| Compound | Space group | Case | Functional | Remark | Result | lab value |
|---|---|---|---|---|---|---|
| tetragonal Zr₈CuRuRh₂ | I4/mmm, #139 | - | PET-OMAD-S (machine-learned potential) | - | transverse elastic wave velocity in the polycrystal 2.482 km s⁻¹; Debye characteristic temperature from elastic data 312.5 K | - |
| tetragonal CdHfN₂ | I4̄2d, #122 | - | r²SCAN | - | total (electronic + ionic) dielectric constant 11.4 | - |
| YPt2Sn | Fm-3m | - | PET-MAD-S 1.6 (machine-learned potential) | - | wavenumber of the lowest-lying optical phonon at the Brillouin zone centre (negative if imaginary) 21.00 cm⁻¹ | - |
| Si2N2O | Cmc21 | +1.12% shear strain between [001] and [100] | r²SCAN | - | wavenumber of the lowest-lying optical phonon at the Brillouin zone centre (negative if imaginary) 184.9 cm⁻¹; direction-averaged optical dielectric constant 3.194; direction-averaged n(0) 1.787 | unstrained Si2N2O (sinoite, Cmc21): refractive index = 1.855 (at 589 nm, middle principal value) |
| hexagonal Ta₄W₃ | P6/mmm, #191 | - | MS1 | - | electronic DOS in a window of about ±0.2 eV centered on the Fermi energy 0.792 states/eV per atom | - |
| YSbO2F2 | P-4m2 | - | GGA-PBEsol | - | wavenumber of the lowest-lying optical phonon at the Brillouin zone centre (negative if imaginary) -86.86 cm⁻¹; strong optical absorption onset E_onset at 10 μm⁻¹ 3.235 eV; spectral reflectance at 589 nm 18.82 %; refractive index at a wavelength of 589 nm 2.533; extinction coefficient κ (λ = 589 nm) 0.000; refractive index at a wavelength of 193 nm 2.377 | - |
| trigonal Ge₂SSeTe₂ | P3m1, #156 | - | rMS-RPBEl | doubtful: it includes the strain energy of another functional's geometry | formation energy per atom 0.08 eV/atom | - |
| orthorhombic Ta₄W₄CuRu | Cmmm, #65 | - | PBEsol+DMFT | - | computed band gap 0.00 eV | - |
| Sn5Ge4Si | Imm2 | - | PET-MAD-S 1.6 (machine-learned potential) | - | Debye characteristic temperature from elastic data 240.9 K | - |
| InAlPSb | Cm | - | GGA-PBEsol | - | bulk modulus K 60 GPa | - |
| monoclinic Pb₄Se₂STe | Cm, #8 | +2% [001] uniaxial strain | GFN1-xTB (tight binding) | - | E_strained − E_unstrained 1.805 meV per atom; uniaxial tensile stress (negative in compression) 0.664 GPa | - |
| tetragonal ScAlN₂ | P4mm, #99 | - | HSE | - | a-axis lattice constant 3.060 Å; length of lattice vector c 12.71 Å; density 4.185 g cm⁻³; average distance from each atom to its closest neighbor 2.045 Å | - |